Simulation summary

SiC (P63mc), C on Si's site at the C core of the basal 90° Shockley partial, 4H polytype, Burgers vector 1/3⟨1-100⟩, line along ⟨11-20⟩, glide plane (0001), core structure: glide set, with the single-period reconstruction, one defect per 12.3 Å of line
functional: r2SCAN
C nearest-neighbour distance at the dislocation core (q = 0): 1.58 angstrom
Löwdin atomic charge of C at the dislocation core (defect charge state 0): 0.11 e
separation between the most favourable binding site and the centre of the dislocation core in charge state 0: 2.3 angstrom
excess Voronoi volume of its most stable site in the clean dislocation core, for charge state 0: -5.9 %